{"formula": "gaseous InClI⁻", "case": "singlet, anion of: chloroiodoindium", "xc": "ωB97X-D3(BJ)", "In Hirshfeld charge [e]": 0.01, "Cl Hirshfeld charge [e]": -0.50, "I Hirshfeld charge [e]": -0.51}
{"formula": "gaseous In(allyl)3⁻", "case": "doublet, anion of: tris(allyl)indium", "xc": "ωB97X-D3(BJ)", "In Hirshfeld charge [e]": 0.20, "Hirshfeld charge on each allyl ligand [e]": -0.40, "Hirshfeld spin population on the In atom": 0.67, "Hirshfeld spin population on each allyl ligand": 0.11}
{"formula": "gaseous InH3(AsH3)⁻", "case": "doublet, anion of: (arsine)trihydridoindium", "xc": "ωB97X-D3(BJ)", "In Hirshfeld charge [e]": 0.02, "stockholder (Hirshfeld) charge on each H atom attached solely to the central In [e]": -0.22, "Hirshfeld charge on the arsine ligand [e]": -0.36, "Hirshfeld spin population on the In atom": 0.32, "Hirshfeld N_α − N_β for each terminal H on the central In": 0.02, "Hirshfeld spin population on the arsine ligand": 0.59}
{"formula": "gaseous InMeBr⁻", "case": "singlet, anion of: bromo(methyl)indium", "xc": "ωB97X-D3(BJ)", "In Hirshfeld charge [e]": -0.07, "methyl ligand Hirshfeld charge q(Me) [e]": -0.40, "Br Hirshfeld charge [e]": -0.53}
{"formula": "gaseous InO⁺", "case": "triplet, in loosely held pieces, cation of: indium monoxide", "xc": "ωB97X-D3(BJ)", "In Hirshfeld charge [e]": 0.88, "O Hirshfeld charge [e]": 0.12, "Hirshfeld spin population on the In atom": 0.01, "Hirshfeld spin population on the O atom": 1.99}
{"formula": "gaseous In(CH2tBu)Cl2⁻", "case": "doublet, anion of: dichloro(neopentyl)indium", "xc": "ωB97X-D3(BJ)", "In Hirshfeld charge [e]": 0.21, "Hirshfeld charge on the neopentyl ligand [e]": -0.34, "lowest Hirshfeld partial charge on any Cl atom [e]": -0.45, "highest net charge on an individual chlorine atom from Hirshfeld population analysis [e]": -0.42, "Hirshfeld spin population on the In atom": 0.69, "Hirshfeld spin population on the neopentyl ligand": 0.17}
{"formula": "gaseous InH2F", "case": "name: fluorodihydridoindium", "xc": "ωB97X-D3(BJ)", "In Hirshfeld charge [e]": 0.62, "partial charge per H atom (Hirshfeld) [e]": -0.12, "F Hirshfeld charge [e]": -0.39}
{"formula": "gaseous InBr3", "case": "name: indium tribromide", "xc": "ωB97X-D3(BJ)", "In Hirshfeld charge [e]": 0.56, "partial charge per Br atom (Hirshfeld) [e]": -0.18}
{"formula": "gaseous InCl2(OH)", "case": "name: dichloro(hydroxo)indium", "xc": "ωB97X-D3(BJ)", "In Hirshfeld charge [e]": 0.72, "lowest Hirshfeld partial charge on any Cl atom [e]": -0.24, "highest net charge on an individual chlorine atom from Hirshfeld population analysis [e]": -0.23, "net Hirshfeld charge of the hydroxide ligand [e]": -0.25}
{"formula": "gaseous In(PH3)⁻", "case": "triplet, anion of: (phosphine)indium", "xc": "ωB97X-D3(BJ)", "In Hirshfeld charge [e]": -0.86, "Hirshfeld charge of the phosphine ligand [e]": -0.14, "Hirshfeld spin population on the In atom": 1.64, "Hirshfeld ρ_spin(PH₃)": 0.36}